Compound  Symmetry  Case  Method  CBM depth below vacuum [eV]
cubic CaF6Zr  Fm-3m  (001) surface plane, 12.8 Å film  DFT-LDA  3.27